Calculated properties

Crystal; System; Theory; Remark; Energy of formation from the perovskites, 0.875 SrTiO3 + 0.125 CaZrO3 [meV per formula unit]
8-formula-unit SrTiO3 perovskite supercell with 1 Ca substituted for Sr and 1 Zr for Ti; one quasi-random realization, no residual stress; DFT-PBEsol; "not checked against measurements; the perovskite cell's tilts and polarity may come from its cation order"; 67.1